Calculated properties

the aqueous cleavage of the Mo-N bond of MoO2(OH)-NHMoO2OH (a cluster model of the oxidised surface of a nitride of Mo) by water, 3 further explicit waters, in pure water, hydrolysis by ωB97M-V/C-PCM//B3LYP-D4 (remark: this method missed its lab check; the metal has fewer neighbors than in many solids, so may react far more easily than its film; the metal may hold too few waters; ωB97M-V's barriers on metals are below measured ones; forms with a further bridge, which can be much lower, were left out) -> effective activation Gibbs energy at 25 °C (maximum rise above the lowest preceding minimum, reactants included) 30.0 kJ/mol, log10 of the per-bond transition state theory rate in s⁻¹ at 25 °C in pure H2O 7.5
4H-SiC, defect pair of a vacancy on the C sublattice and a vacancy on the Si sublattice (V<sub>C</sub>–V<sub>Si</sub>), in its lowest form at each charge by hybrid DFT (HSE06) (remark: the spin is unsure; not checked against measurements) -> hydrostatic strain-induced shift in formation energy for charge state q = 0 at ΔV/V = -1.5% -42 meV, hydrostatic strain-induced shift in formation energy for charge state q = 0 at ΔV/V = +1.5% 19 meV, E<sub>form</sub>(ε<sub>biax</sub> = -2%) − E<sub>form</sub>(ε<sub>biax</sub> = 0), (001) plane, q = 0 -138 meV, E<sub>form</sub>(ε<sub>biax</sub> = +2%) − E<sub>form</sub>(ε<sub>biax</sub> = 0), (001) plane, q = 0 -84 meV, change in defect formation energy at -1% strain under uniaxial stress along [100] for charge state 0, most favorable orientation -78 meV, change in defect formation energy at +1% strain under uniaxial stress along [100] for charge state 0, most favorable orientation -31 meV
gaseous MoO(OH)3Cl by ωB97X-D3(BJ) -> total dipole moment 3.07 D
uncovered amorphous InGaZnO<sub>4</sub> surface, one impact of a neutral 35 eV Ar atom, incident along the normal, on a line that passes 0.86 Å from O 2.0 Å below the top and 1.02 Å from Zn 2.0 Å below the top, slab at 0 K by RPBE on r2SCAN geometries (remark: not checked against measurements; one trajectory, not a mean; a learned potential made the glass) -> post-impact energy of the relaxed slab and all species leaving it, kinetic energy excluded, with respect to the original slab and the isolated projectile 2.43 eV
NH<sub>2</sub>/NH-terminated β-Si<sub>3</sub>N<sub>4</sub>(0001) (6.0 NH<sub>2</sub>/nm², 6.0 NH/nm²), etch step (*N)2(*NH)Si(OCH3) + HF(g) + H2O(g) → (*N)2SiF(OCH3)···*NH2 + H2O(g) (HF adding across the Si-N back bond (to *NH), with H2O as the proton's relay), 1.50 nm² cell by HSE06-D3(BJ)//r2SCAN+rVV10 (remark: not checked against measurements) -> simultaneous adsorption energy of both reactant molecules (below zero when bound) -1.33 eV
bare In<sub>0.5</sub>Ga<sub>0.5</sub>As(110) slab, etch step *AsH2 + *AsH → *As + AsH3(g) (AsH3 forming from AsH2 and a neighbouring AsH; once the site has reacted with 3 HBr), 1.46 nm² cell by transition-state theory on RPBE//r2SCAN+rVV10 (remark: not checked against measurements; a higher saddle may lie on the way; the alloy is an ordered stand-in; the initial surface may have a lower form) -> base-10 logarithm of the rate constant k (s⁻¹) for crossing the activation barrier at 25 °C -11.8, base-10 logarithm of the rate constant k (s⁻¹) for crossing the activation barrier at 250 °C -0.8, base-10 logarithm of the rate constant k (s⁻¹) for crossing the activation barrier at 600 °C 5.1
H<sub>2</sub>O<sub>2</sub>* → OOH* + H* on Rh(111) precovered with 6.0 Cl/nm², 1.01 nm² cell by r2SCAN+rVV10//rev-vdW-DF2 (remark: the same calculation in rev-vdW-DF2 missed its lab check on clean surfaces' barriers; any barrier to entering the layer is left out; the slab's lower magnetic state isn't used) -> apparent activation energy relative to the gas-phase reactant -0.05 eV
thermal ALD of HfSi on Si-terminated HfSi(210) (axes b < c < a) from Hf(N(CH3)2)4, then Si2Cl6, then H2, doses: 10 Pa for 2 s then 100 Pa for 10 s then 100 Pa for 10 s, with 5 s purges by a mean-field microkinetic model on optB88-vdW//rev-vdW-DF2 (worse than guessing on published processes) (remark: this model missed its lab check; growth from the precursor alone may be false; the model has no sink for the precursor's carbon, so any that stays limits growth; saturation is unsure, as dense layers rebuild the surface; self-limited growth, off the film's composition) -> net growth per cycle (GPC) of Hf at 400 °C 5.6 atoms/nm², net growth per cycle (GPC) of Si at 400 °C 2.8 atoms/nm²
Al<sub>3</sub>Sc(111)/SiO<sub>2</sub>(0001) coincidence interface (α-quartz, O-terminated), Ru on Al site, one solute atom per 0.87 nm², matched at 3:4 surface cells, rotated by 30°, SiO2 strained by 1.7% and 1.7% by DFT (r2SCAN) (remark: not checked against measurements; an idealized interface, with no sites tried inside the SiO2; the partner has distorted; a lower structure may exist; the solute relaxes over 1 Å off that site) -> E<sub>seg</sub>,min (from a substitutional site in bulk Al<sub>3</sub>Sc, negative if bound) -0.54 eV
amorphous In-Ga-Zn-O (In:Ga:Zn = 3:2:1), O atom (bonded to 3 Ga at 1.88 to 2.05 Å), defect-free, quenched sample 3 by r2SCAN with semicore states (remark: such values missed their lab check; a learned potential made the glass) -> ¹⁷O quadrupole coupling constant (C_Q) 4.85 MHz
F_O in amorphous In-Ga-Zn-O (In:Ga:Zn = 2:1:3), at an O site originally bonded to Zn at 1.88 Å, Zn at 1.92 Å, In at 2.04 Å by DFT (r2SCAN) (remark: a learned potential made the glass; not checked against measurements; one site in one model; includes a lasting rearrangement of the glass) -> Fermi level, counted upwards from the conduction band minimum, at which the ion takes two electrons and parts into a neutral O vacancy and a distant ion (charge +1) 0.88 eV
reaction Co(tmeda)Cl2* → Co(CH3N(CH2)CH2CH2N(CH3)CH3)Cl2* + H* on Co/Si-terminated CoSi(100) precovered with 5.1 CH3 per nm², 1.56 nm² cell, tmeda: tetramethylethylenediamine by harmonic transition-state theory on RPBE//rev-vdW-DF2 (remark: the barrier may be too low, as DFT didn't follow the whole path; may be too fast, as any rise to the separated fragments isn't counted) -> log10 of the reactive uptake coefficient at 300 °C, excluding site blocking by the layer -23.6
amorphous TiSi2O6, one Ne atom by r2SCAN on r2SCAN+rVV10 geometries (remark: not checked against measurements; a learned potential made the glass; in some cells counted from a lower form of the glass) -> insertion energy at the most favorable site (from the gas phase, negative when bound, median across 5 cells) -0.07 eV
mixed Cl/F-terminated Si(100)-(2×1) made by exchanging 6.8 Cl per nm² for F on dimers fully capped with one Cl per dimer atom, one impact of a neutral 25 eV Ar atom, incident along the normal, on a line that passes 1.31 Å from Si 2.5 Å below the top and 0.63 Å from Si 3.8 Å below the top, slab at 0 K, depths below the host's highest atom, negative above it by r2SCAN molecular dynamics (remark: one trajectory, not a mean) -> kinetic energy of the target slab 541.1 fs into the simulation 3.67 eV
wurtzite AlN, Co-for-Al substitution (Co<sub>Al</sub>), net spin 3 μB at charge -1 and 2 μB at charge -2 by HSE06 + one-dimensional multiphonon theory (remark: such values missed their lab check badly, and real capture can be far faster) -> σ<sub>n</sub> (direct multiphonon, 300 K, q = -1) 6.6e-20 cm², σ<sub>n</sub> (direct multiphonon, 150 K, q = -1) 7e-21 cm², σ<sub>n</sub> (direct multiphonon, 450 K, q = -1) 2.6e-19 cm², nonradiative electron capture coefficient at 300 K, direct multiphonon emission, for a center initially in charge state -1 1.4e-12 cm³/s, apparent activation energy for thermally activated electron capture, from σ<sub>n</sub>(T) near 300 K, capture at charge -1 0.09 eV
interstitial H near the interface of Si3N4 on GaN(1-100), 2.2 Å into the GaN from interface 2, bonded to 1 N at charge +1, bonded to 3 Ga at charge -1 by hybrid DFT (HSE06) (remark: one site in one model; a metastable level; its rebonding leaves an atom further out short of a bond; the defect moves or rebonds away from this site; the H stays a proton, with its electrons on the stack's own atoms; this method missed its lab check) -> Fermi level position above the GaN VBM where the stable charge state changes between 0 and -1 2.76 eV, E<sub>CBM</sub>(GaN) − ε(0/-1) 0.45 eV, (0/-1) charge transition level above the VBM of amorphous Si<sub>3</sub>N<sub>4</sub> 1.77 eV, energy from the 0/-1 transition level up to the amorphous Si<sub>3</sub>N<sub>4</sub> CBM 2.68 eV
the reactant complex of the gas-phase protolysis BBr3 + (CH3)2NNH2 → BBr2NHN(CH3)2 + HBr, singlet by PBE0-D3(BJ)//ωB97X-D3(BJ) (remark: not checked against measurements) -> relative enthalpy ΔH at 298 K (isolated reactants taken as zero) -143.3 kJ/mol
bare (010) surface of NiSi (space group Pnma, b < a and b < c), Cr atom (bonded to 6 C) of intact adsorbed Cr(CO)6, coverage 0.89 per nm² by RPBE ΔSCF on r2SCAN+rVV10 geometries (remark: not checked against measurements; the thin slab distorts; the surface is metastable, as it has a lower form; at best metastable, as a reacted form is lower; less sure for a transition metal in a compound) -> XPS chemical shift of Cr 2p3/2 vs. Cr bonded to 6 C in Cr(CO)<sub>6</sub>(g) (adsorbate-free surface work function added) -2.55 eV
reaction Ru(CH3)Cp(CO)2* → Ru(CH3)(CO)2* + (Cp)* on Ru(0001) precovered with 6.3 CH3 per nm², 1.59 nm² cell by harmonic transition-state theory on optB88-vdW//rev-vdW-DF2 (remark: the same calculation in rev-vdW-DF2 missed its lab check on clean surfaces' barriers; the layer rearranges into a higher form than its reference, and a lower one may exist; the search may have missed a lower arrangement of the layer; a lower path may have been missed; only an estimate, as no saddle converged; may be too fast, as any rise to the separated fragments isn't counted) -> log10 of the forward rate constant in s⁻¹ at 200 °C -5.0, log10 of the forward rate constant in s⁻¹ at 300 °C -1.7, log10 of the forward rate constant in s⁻¹ at 400 °C 0.6, log10 of the reactive uptake coefficient at 300 °C, excluding site blocking by the layer -9.9
bromine-passivated silicon (001) surface with 2×1 periodicity, neutral Sn atom on Si's site, 2.36 nm² cell by ωB97M-V//r2SCAN+rVV10 (remark: r2SCAN+rVV10 missed its lab check) -> E<sub>seg</sub>(9→6), negative = favourable -0.01 eV
amorphous In-Ga-O with In:Ga = 3:1, O atom (bonded to 3 In and 1 Ga; 3.03 Å from the defect) at an O vacancy (charge +2; the missing O was bonded to 2 In and 1 Ga; nearest metals Ga at 2.3 Å, In at 2.5 Å, In at 2.5 Å, Ga at 2.6 Å and In at 2.9 Å) by DFT (r2SCAN) (remark: not checked against measurements; a learned potential made the glass; without the cell's charged background, about 0.2 eV higher per unit of positive charge; with the core hole its sign may differ) -> initial-state O 1s core-level shift (CLS) from the mean O binding energy in the defect-free film 0.77 eV, O 1s binding energy shift in the initial-state approximation, relative to the same atom without the defect 0.04 eV
(111) surface of germanium with one Br atop every top-layer Ge atom, etch step (*Ge)3GeBr + H2O(g) → (*Ge)2GeBr(OH) + *GeH (H2O breaking the Ge-Ge back bond), 1.25 nm² cell by r2SCAN+rVV10 -> new Ge–O bond length in the product 1.79 Å, new Ge–H bond length in the product 1.56 Å
titanium nitride (TiN) (space group Fm-3m), type-B close-packed step edge with a triangular microfacet on the Ti-terminated (111) face, unreconstructed, one layer high, from the vicinal (331) surface with terraces 6.0 Å wide, second lowest-energy edge termination in PBEsol at midway chemical potentials, whose least coordinated atom is Ti with 2 neighbours, with 0.33 fewer N atoms per period than the crystal and its terraces would have by DFT-PBEsol -> drop in ledge energy per repeat length on geometry optimization 152 meV, number of missing neighbors within 2.53 Å per step period, in excess of those of the terraces 2, repeat distance along the step 2.98 Å, step height h 2.43 Å
clean (0001) surface of hexagonal La<sub>2</sub>O<sub>3</sub>, C atom (bonded to H and 2 C, and to La of the surface) of intact adsorbed acetylacetone (enol), coverage 0.83 per nm² by PBEsol ΔSCF on r2SCAN+rVV10 geometries (remark: not checked against measurements; at best metastable, as a reacted form is lower; a little less sure, as it converged slowly) -> C 1s CLS vs. gaseous acetylacetone (C site bonded to H and 2 C) -1.88 eV
the aqueous oxidation of the Ge-H bond of GeH(SiH3)2-H (a cluster model of SiGe) by H2O2 with HF, 3 further explicit waters, etchant at 1 mol/L, its parts already together, one-step oxidation by PBE0-D3(BJ)/SMD//B3LYP-D4 (remark: this method missed its lab check; the change with temperature is unreliable; B3LYP-D4 and ωB97M-V disagree, so the saddle may be misplaced; ωB97M-V's barriers for Ge and SiGe are far above those from measured etch rates) -> base-10 logarithm of the per-bond Eyring rate in s⁻¹ at 80 °C and a pre-associated etchant concentration of 1 mol L⁻¹ -5.8
hydroxylated α-Al2O3(0001), with 15.3 bridging OH per nm², C atom (in a molecule with no bond to the surface; bonded to 2 H and 2 C) of intact adsorbed (2,4-dimethylpentadienyl)(ethylcyclopentadienyl)ruthenium, coverage 0.73 per nm² by r2SCAN ΔSCF on r2SCAN+rVV10 geometries (remark: its lab check passed, but had no case like this) -> C 1s BE (vs. E<sub>vac</sub> of the adsorbate-free surface, one-point calibration to experiment) 289.74 eV
4-layer GaS with AbbA CaaC AbbA BccB stacking, sites lettered from the bottom, anions in capitals by HSE06 on r2SCAN+rVV10 geometries (remark: not checked against measurements) -> layer 1 character of the conduction-band minimum (bottom layer = 1) 9 %, layer 2 character of the conduction-band minimum (bottom layer = 1) 38 %, layer 3 character of the conduction-band minimum (bottom layer = 1) 38 %, layer 4 character of the conduction-band minimum (bottom layer = 1) 16 %
interstitial Zn near the interface of amorphous SiO2 on amorphous InGaZnO4 (model 2), 3.9 Å into the amorphous SiO2 from interface 2, bonded to 3 O at charge +2, unbonded at charge 0 by hybrid DFT (HSE06) (remark: one site in one model) -> M<sub>tot</sub> (spin) for charge state 0 0.00 μ_B, IAO partial charge on Zn (charge state 0) 0.17 e
fluorinated wurtzite ZnO(10-10), with 11.9 F per nm², C atom (bonded to H, N and C; one of 2 alike) of intact adsorbed pyridine, coverage 0.75 per nm² by r2SCAN ΔSCF on r2SCAN+rVV10 geometries (remark: its lab check passed, but had no case like this; the surface is metastable, as it has a lower form; a bond of the surface opens) -> C 1s BE (vs. E<sub>vac</sub> of the adsorbate-free surface, one-point calibration to experiment) 292.48 eV
individual aluminum atom adsorbed on the (100) surface of copper under an equibiaxial compressive strain of 1.5% by r2SCAN+rVV10 -> energy change on exchange with a surface atom -0.158 eV
CH<sub>3</sub>CCH* dissociation to CH<sub>3</sub>CC* + H* on the HfN(100) surface exposing both Hf and N by rev-vdW-DF2 (remark: this method missed its lab check) -> E<sub>a</sub> from the adsorbed reactant 0.90 eV, apparent activation energy relative to the gas-phase reactant -0.75 eV
amorphous In-Ga-Zn-O (In:Ga:Zn = 1:4:1), O atom (bonded to 1 In and 2 Ga; 2.44 Å from the defect) at an O vacancy holding one H (charge +1; as H on metal; the missing O was bonded to 2 Ga and 1 Zn; nearest metals Ga at 1.7 Å, Ga at 2.2 Å, Zn at 2.7 Å, Ga at 2.9 Å and Ga at 3.5 Å) by DFT (r2SCAN) (remark: such values missed their lab check; a learned potential made the glass) -> ¹⁷O quadrupole coupling constant (C_Q) 4.90 MHz, EFG tensor asymmetry 0.68